{"compound": "free-standing (110) slab of polar orthorhombic (Pca21) Hf0.5Zr0.5O2 with 8 cation layers", "system": "polar axis c, Hf and Zr in alternate planes, in-plane lattice relaxed, with areas as cut, bare", "method": "r²SCAN+rVV10", "remark": "not checked against measurements; the k-mesh can miss a band edge", "ionization energy averaged over both surfaces [eV]": 5.95, "EA (average of both surfaces) [eV]": 1.87, "computed VBM–CBM gap (counting any surface states) [eV]": 4.08}
{"compound": "hydroxylated monoclinic HfO2 (-111) facet with 2.3 terminal OH and 2.3 μ-OH groups per nm²", "system": "intact adsorbed acetone, areal coverage of 0.76 per square nanometer", "method": "r²SCAN on r²SCAN+rVV10 geometries", "remark": "a bond of the surface opens", "adsorbate-induced vacuum level shift relative to the adsorbate-free surface [eV]": -0.50}
{"compound": "H2Se on H-terminated Si0.5Ge0.5(100)-(2×1), with one H per dimer atom", "system": "non-dissociative adsorption, θ = 0.82 nm⁻²", "method": "ωB97M-V//r²SCAN+rVV10", "remark": "not checked against measurements; one random arrangement of the alloy", "E_ads (negative for stable adsorption) [eV]": -0.29}
{"compound": "gallium phosphide (GaP)", "system": "Mn_Ga, ground-state configuration in each charge state", "method": "DD-r²SCAN", "remark": "not checked against measurements", "(0/-1) acceptor level above the valence band [eV]": 0.34, "pressure derivative of the (0/-1) level position above the valence-band maximum [meV/GPa]": 9, "linear pressure coefficient of E_CBM − ε(0/-1) [meV/GPa]": -27, "lab value": "GaP (F-43m): defect level above the valence band = 0.4 eV (for Mn, deep acceptor)"}
{"compound": "reaction Ni(CH3NC(CH2)NCH3)(Me-amd)* → Ni(Me-amd)* + CH3NC(CH2)NCH3* on Si-terminated NiSi2(111)", "system": "Me-amd: N,N'-dimethylacetamidinate", "method": "optB88-vdW//rev-vdW-DF2", "remark": "this method puts whole depositions too far uphill", "ΔE_rxn (species adsorbed separately) [eV]": -0.92}
{"compound": "one Na atom on free-standing graphene with a divacancy", "system": "where it lands", "method": "r²SCAN+rVV10", "remark": "this method missed its lab check", "d⊥ from the sheet mid-plane [Å]": 1.90}
{"compound": "Ru at the grain boundary of a Σ13 (431)[-111] symmetric tilt bicrystal of bcc Mo", "system": "occupying Mo lattice sites, 3.95 solutes per nm²", "method": "LAK + Landauer transport", "remark": "the same calculation in r2SCAN missed its lab check on pure metals' clean boundaries; may not be converged", "added area-specific resistance vs. the undoped boundary [fΩ m²]": 0.020, "RA [fΩ m²]": 0.883, "average probability of electron reflection [%]": 50.1, "Landauer–Büttiker conductance per unit area [×10¹⁵ S/m²]": 0.5672}
{"compound": "single Ir adatom on the fcc Ir (311) surface", "system": "ideal bulk-truncated surface", "method": "r²SCAN + transition-state theory with r²SCAN vibrations", "remark": "this method missed its lab check; uses lower magnetic states in which it wasn't relaxed", "log10[Dd (cm²/s)] across [0-11] at T = 300 °C": -15.5, "log10[δs Ds (cm³/s)] across [0-11] at T = 100 °C": -38.0, "log10[δs Ds (cm³/s)] across [0-11] at T = 300 °C": -28.0, "log10[δs Ds (cm³/s)] across [0-11] at T = 400 °C": -25.2}
{"compound": "Mn diffusion along the coincidence interface of Cu(111) with Si-terminated 3C-SiC(111)", "system": "domain-matched at 13:9 surface unit cells, 13.9° twist, SiC carrying strains of -1.4% and -1.4%", "method": "DFT (r2SCAN)", "remark": "this method missed its lab check; an idealized interface", "Ea along [-101], with any defect formation energy included [eV]": 1.86, "Ea along [1-21], with any defect formation energy included [eV]": 1.86, "activation energy difference relative to bulk diffusion, along the easiest direction [eV]": -0.03, "segregation-corrected activation energy difference, Qgb + E_seg − Q_bulk (easiest direction) [eV]": -0.33}
{"compound": "hydroxylated m-ZrO2(-111) with 4.5 bridging OH/nm²", "system": "reaction C4H12NSi* + H2O → C4H13NOSi + H* at a full inhibitor layer of bis(dimethylamino)dimethylsilane (bound by SiMe2(NMe2)2 + H* → SiC4H12N* + C2H7N; 2.3 per nm²), 10 Pa gas pressure, 1.33 nm² cell", "method": "transition-state theory on HSE06-D3(BJ)//r²SCAN+rVV10", "remark": "r2SCAN+rVV10 missed its lab check on layers' densities and losses; a higher saddle may lie on the way; with estimated vibrations", "log10 of the net rate per site in s⁻¹ at 150 °C, for this reaction in the absence of competing ones": -7.2, "log10 of the net rate per site in s⁻¹ at 250 °C, for this reaction in the absence of competing ones": -5.2, "log10 of the net rate per site in s⁻¹ at 350 °C, for this reaction in the absence of competing ones": -4.3, "log10 of the net rate per site in s⁻¹ at 450 °C, for this reaction in the absence of competing ones": -3.7}
{"compound": "4H-silicon carbide", "system": "Br_C, 4H structure, h site of the C sublattice, defect charge +3, scattering by free carriers omitted, mean over directions", "method": "PBEsol (partly with r²SCAN force constants) + T-matrix and Boltzmann transport", "remark": "the same calculation in r2SCAN missed its lab check on dopants that give free carriers; the defect's scattering is probably a little low; from a small supercell, whose images affect the defect strongly", "defect density required to reduce the lattice thermal conductivity by 10% at 300 K [per cm³]": 1.4e+18, "defect density required to reduce the lattice thermal conductivity by 50% at 300 K [per cm³]": 3.9e+19}
{"compound": "amorphous SiO2 with a methylated surface, used as a model of SiOCH, having 2.8 Si-CH3 and 1.4 OH per square nanometer", "system": "reaction [C4H12NSi]* + Ru(dmbd)(CO)3 → [C4H12NSi]Ru(dmbd)(CO)2* + CO (Ru(dmbd)(CO)3 = tricarbonyl(2,3-dimethylbutadiene)ruthenium) at a full inhibitor layer of bis(dimethylamino)dimethylsilane (bound by SiMe2(NMe2)2 + H* → SiC4H12N* + C2H7N; 0.7 per nm²), 10 Pa gas pressure, 1.45 nm² cell", "method": "transition-state theory on r²SCAN+rVV10", "remark": "not checked against measurements; an unconfirmed saddle; one patch of a glass that a learned potential made; the slab may have a lower form; with estimated vibrations", "log10 of the net rate per site in s⁻¹ at 150 °C, for this reaction in the absence of competing ones": -17.0, "log10 of the net rate per site in s⁻¹ at 250 °C, for this reaction in the absence of competing ones": -14.3, "log10 of the net rate per site in s⁻¹ at 350 °C, for this reaction in the absence of competing ones": -12.4}
{"compound": "gas-phase reaction HfCp2Me2 + HF → HfCp2MeF + CH4", "method": "ωB97M(2)//PBE0-D3(BJ)", "enthalpy of reaction at 298 K [kJ mol⁻¹]": -211.1}
{"compound": "a-InGaZnO (In:Ga:Zn = 1:3:2)", "system": "metal with a share of the trapped electrons at an O vacancy holding one H (charge -1; with two electrons trapped on metals)", "method": "HSE06 on r²SCAN geometries", "remark": "such values missed their lab check; a learned potential made the glass; most sites may ionize in a larger cell; some sites include a lasting rearrangement of the glass; most sites are probably less stable than at charge +1", "mean absolute ⁶⁷Zn quadrupolar coupling constant C_Q over 5 sites where that atom is Zn [MHz]": 24.4, "smallest absolute ⁶⁷Zn NQCC (C_Q) of 5 sites with Zn in that position [MHz]": 13.1, "upper end of the range of ⁶⁷Zn C_Q magnitudes across 5 sites occupied by zinc [MHz]": 45.9, "1σ spread in the magnitude of C_Q(⁶⁷Zn) across 5 Zn sites [MHz]": 13.3}
{"compound": "single manganese atom on free-standing graphene with a V2(555-777) defect", "method": "RPBE on r²SCAN+rVV10 geometries", "remark": "not checked against measurements; a lower path may be missing; assumes that the spin changes freely", "energy barrier for passing through the monolayer from the landing site [eV]": 2.82}
{"compound": "indium phosphide (InP)", "system": "B_i, net charge +1 e", "method": "DFT (r2SCAN)", "3rd to 4th shortest B–In interatomic distance [Å]": 3.12, "B–In bond-stretching force constant k (3rd–4th closest In atoms) [eV/Å²]": 0.3}
{"compound": "amorphous Si3N4 with 4.3 NH2 and 4.3 NH per nm²", "system": "reaction N-H* + HfCl4 → N-HfCl3* + HCl at a full inhibitor layer of trichloro(propyl)silane (bound by Si(nPr)Cl3 + H* → SiC3H7Cl2* + HCl; 2.6 per nm²), less one molecule per cell,, 1.16 nm² cell", "method": "optB88-vdW//r²SCAN+rVV10", "remark": "not checked against measurements; an unconfirmed saddle; its edge-sharing tetrahedra may be unusually reactive; one patch of a glass that a learned potential made; the slab has a lower form", "ETS − E(separated reactants) [eV]": 0.96, "energy barrier with respect to the adsorbed state [eV]": 1.61, "ΔE‡ shift of the TS level by the inhibitor (inhibited − uninhibited, best site on each) [eV]": 2.18}
{"compound": "InGaZnO4 in a low-density amorphous state at 5.53 g/cm³", "system": "O atom (bonded to 1 Ga and 2 Zn at 1.84 to 1.97 Å), defect-free quenched configuration #8", "method": "HSE06 on r²SCAN geometries", "remark": "such values missed their lab check; a learned potential made the glass", "¹⁷O quadrupolar coupling constant C_Q [MHz]": 5.56}
{"compound": "zinc (Zn)", "space_group": "P6_3/mmc", "system": "γ-line for a rigid shift of 1/3[2-1-10] on the (0001) plane", "method": "DFT (r2SCAN)", "remark": "not checked against measurements", "γ_usf, relaxed parallel as well as perpendicular to the slip plane [mJ/m²]": 160, "u_max/u_slip on the γ-line, relaxed both normal to the plane and sideways": 0.68}
{"compound": "dissociation of Ta(CH3)(NH3)Cl2* into Ta(CH3)(NH2)Cl2* and H* on N-terminated ε-TaN(10-11)", "method": "harmonic transition-state theory on optB88-vdW//rev-vdW-DF2", "remark": "the same calculation in rev-vdW-DF2 missed its lab check on barriers", "decadic logarithm of the forward rate coefficient in s⁻¹ at 200 °C": 7.1, "decadic logarithm of the forward rate coefficient in s⁻¹ at 300 °C": 8.2, "decadic logarithm of the forward rate coefficient in s⁻¹ at 400 °C": 9.0, "log10 of the reverse reaction rate per site in s⁻¹ at unit coverages and 300 °C": -5.1}
{"compound": "a-Ga-Zn-O (cation ratio Ga:Zn = 5:1)", "system": "Ga atom (bonded to 5 O; 3.81 Å from the defect) at interstitial H (charge -1; as a hydroxyl; nearest metals Ga at 2.4 Å, Ga at 2.4 Å, Zn at 2.9 Å, Ga at 2.9 Å and Ga at 3.3 Å)", "method": "DFT (r2SCAN)", "remark": "such values missed their lab check; a learned potential made the glass; metals trap two of the electrons, and in HSE06 such forms are almost never as stable as charge +1", "⁷¹Ga NMR quadrupolar coupling parameter C_Q [MHz]": 17.2, "EFG asymmetry parameter η": 0.63}
{"compound": "the reaction CH2CCHCH* → CHCHCCH* + H* on Rh(111)", "method": "r²SCAN+rVV10//rev-vdW-DF2", "remark": "the same calculation in rev-vdW-DF2 missed its lab check; the slab's lower magnetic state isn't used", "activation barrier relative to the adsorbed reactant [eV]": 0.55}
{"compound": "epitaxial Fe strained to the in-plane lattice of W(100)", "method": "rev-vdW-DF2", "remark": "the same calculation in r2SCAN+rVV10 missed its lab check on wetting", "wetting energy per atom for monolayer 1 (relative to unstrained bulk metal, negative if wetting is favorable) [eV]": -0.59, "ΔEf (ML 2) per atom vs. unstrained bulk metal [eV]": 0.08, "ΔEf (ML 3) per atom vs. unstrained bulk metal [eV]": 0.15, "formation energy of the first monolayer per unit area, from the bulk metal and the bare substrate [J/m²]": -0.95, "Eb per atom at 1 ML vs. free atoms (positive = bound) [eV]": 5.63, "energy per film atom to move the first monolayer from on top of the substrate to just below its top layer [eV]": 0.86}
{"compound": "the Σ17 (530)[001] symmetric tilt grain boundary in CsCl-type RuAl", "method": "RPBE", "remark": "not checked against measurements; may depend on the cell's size", "work of separation (W_sep) [J/m²]": 3.06}